Simulation summary

NbRu3, (0001) film, about 9 Å thick, with Co for the outermost Ru | DFT (PBEsol) | work function 4.5 eV
RhCo4Ga5(110) [P4/mmm, tetragonal], 6.1-Å-thick slab | DFT (LDA) | density of states within about 0.2 eV of the Fermi level 0.852 states/eV per atom | largest spin moment on one atom 0.019 μB
CaAgRhH6 [F-43m], In substituting for Ca, 1 in 8 | r2SCAN+rVV10 | substitution energy 4.6 eV
InRhO3(001) [Pnma, orthorhombic], 10.5-Å-thick slab | SevenNet-l3i5+D3(BJ) (machine-learned potential) | surface energy 1.4 J/m2
HfTi4MoSi4 [P4/m] | vdW-DF-C09 | density of states within about 0.4 eV of the Fermi level 0.520 states/eV per atom
Hf3V2S10 [C2/m, monoclinic], isolated sheet, layer count 1 | r2SCAN+D3(BJ) | mean distance to the nearest neighbour 2.439 Å | height between the outermost atoms 2.949 Å | lattice constant a 3.502 Å | lattice constant b 30.19 Å
YAgS2 [P3m1], (11-20) surface, 6.0 Å film | PET-OMat-S (machine-learned potential) | surface energy 0.6 J/m2
TaNbSn(100) [I4mm, tetragonal], 7.0-Å-thick slab | DFT (LDA) | density of states within about 0.2 eV of the Fermi level 1.006 states/eV per atom
Rh2Pd(0001) [P-3m1, trigonal], 6.6-Å-thick slab | DFT (r2SCAN) | mean distance to the nearest neighbour 2.686 Å | distance between the film's outermost nuclei 4.364 Å | shortest distance between two atoms 2.686 Å
Ti3TaC2N2(11-20) [R-3m, rhombohedral], 7.6-Å-thick slab | hybrid DFT (HSE06) | density of states within about 0.2 eV of the Fermi level 0.316 states/eV per atom
IrPt2AgO6 [R3, rhombohedral] | r2SCAN+D3(BJ)-ATM | volume 12 Å³/atom
MgCd2HgTe4 [P3m1], neutral Te vacancy (next to 1 Hg and 3 Mg), 32-atom cell | sX-LDA | computed widest gap near the Fermi level 1.139 eV | computed gap between filled and empty levels 1.139 eV
Ga3AlNAs3 [Pm, monoclinic] | hybrid DFT (HSE06) | computed gap between filled and empty levels 0.087 eV
Ga8Al3 [C2/m, monoclinic], neutral Al vacancy defect (Vac_Al) (next to 1 Al and 11 Ga), simulation box of 44 atoms | DFT (PBEsol) | mean outward shift of the defect site's first shell of neighbours -0.086 Å | largest shift of a host atom 0.139 Å
LaPtRhGe2 [P4/nmm] | r2SCAN+SOC | density of states within about 0.2 eV of the Fermi level 0.409 states/eV per atom
Y2CoNi3Si2Ge2 [I212121] | optPBE-vdW (remark: doubtful: it includes the strain energy of another functional's geometry) | energy of mixing from Y2CoNi3Ge4 and Y2CoNi3Si4 in the P-4m2 structure 5.424 meV/atom